Computed values

Y2ZrP3 (space group I4/mmm, no. 139), (001)-plane biaxial strain: +1% by r2SCAN+SOC => density of states within about 0.2 eV of the Fermi energy 0.259 states/eV per atom, elastic strain energy 3.484 meV atom⁻¹, mean biaxial stress (tension positive) 2.578 GPa
Sr2LaCu (space group P4mm, no. 99) by PBEsol+SOC => density of states within about 0.2 eV of the Fermi energy 1.310 states/eV per atom
Co2Al2Ge (space group P-3m1) by DFT-PBEsol => density of states within about 0.2 eV of the Fermi energy 0.625 states/eV per atom, Hill shear modulus 94.52 GPa, isotropic Young's modulus in the Voigt–Reuss–Hill (VRH) scheme 237.6 GPa, C11 287.2 GPa, C12 123.9 GPa, C13 85.81 GPa
EuAgSeF (space group P4/nmm, no. 129), +2% strain applied along the [110] axis by DFT (r2SCAN) => density of states within about 0.2 eV of the Fermi energy 2.346 states/eV per atom, electron spin polarization in an energy window around EF 99.31 %, maximum spin magnetic moment on a single atom 6.806 μ_B, elastic strain energy 1.654 meV atom⁻¹, tension-positive uniaxial stress 1.309 GPa
Mg2Hf2AsP3 (space group Pm, no. 6), 6 GPa by hybrid DFT (HSE06) => density of states within about 0.2 eV of the Fermi energy 0.110 states/eV per atom
Ti2Ag (space group I4/mmm, no. 139), -2% strain applied along the [100] axis by DFT (LDA) => density of states within about 0.2 eV of the Fermi energy 0.852 states/eV per atom, average Fermi velocity 3.130 10⁵ m/s, elastic strain energy 2.774 meV atom⁻¹, tension-positive uniaxial stress -2.441 GPa
ScTiAg4Al2 (space group P4/mmm, no. 123) by optB88-vdW => density of states within about 0.2 eV of the Fermi energy 0.361 states/eV per atom
TaRuNiCu (space group Pmmm) by AM05 => density of states within about 0.2 eV of the Fermi energy 0.240 states/eV per atom